First-principles data

- Hf₂Si₂O₅N₂ with an amorphous structure, reaction Hf-O + HBr → Hf-Br + H-O of one molecule with one Hf-O bond, at one 2.24 Å Hf–O bond chosen for a low-energy product, with the attacked Hf bonded to 6 O and the leaving O bonded to 1 Si and 2 Hf at 98° and 142° to the bond: r²SCAN on r²SCAN+rVV10 geometries (remark: the same calculation in r2SCAN+rVV10 missed its lab check on reaction energies; a learned potential made the glass; other bonds change too; the search is unsure in glasses with a metal; the molecule splits at another bond first) net reaction energy E_rxn (reference: molecule in vacuum and empty glass matrix, negative values favorable) -0.82 eV
- bimolecular gas-phase insertion step SiHCl + WCl₅ → W(SiHCl₂)Cl₄: PBE0-D3(BJ)//ωB97X-D3(BJ) (remark: the same calculation in ωB97M-V missed its lab check on transition metals' reaction enthalpies; strong spin-orbit coupling is left out; the bond is only partly broken in the product) H(products) − H(reactants) at 298 K -228.2 kJ mol⁻¹
- the aqueous cleavage of the Ge-Si bond of Ge(SiH3)(OH)F-SiH3 (a cluster model of SiGe) by HF2⁻, 3 further explicit waters, etchant at 1 mol/L, associative path: LC-ωPBE-D3(BJ)/SMD//B3LYP-D4 (remark: this method missed its lab check; ωB97M-V's barriers for Ge and SiGe are far above those from measured etch rates) Gibbs free energy barrier at 25 °C (largest rise from the reactants or any preceding minimum) 157.6 kJ mol⁻¹, log10(k_Eyring/s⁻¹) per bond at 25 °C with 1 mol/L etchant -14.8
- amorphous InGaZnO4, Zn atom (neighbours O at 1.94, 2.01 and 2.03 Å; H at 1.77 Å; nearest metal Zn at 3.10 Å; 1.77 Å from the defect) at an O vacancy holding one H (charge 0; as H on metal; the missing O was bonded to 1 Ga and 3 Zn; nearest metals Zn at 1.7 Å, Zn at 1.9 Å, Ga at 2.1 Å, Zn at 2.2 Å and In at 3.4 Å): r²SCAN (remark: a learned potential made the glass; it may ionize in a larger cell; this form is never the stable one in HSE06) s-projected atomic spin population (PAW sphere) 0.005 electrons, p-projected spin density integrated over the atomic PAW sphere 0.009 electrons, spin-up minus spin-down d occupation in the atom's PAW sphere 0.010 electrons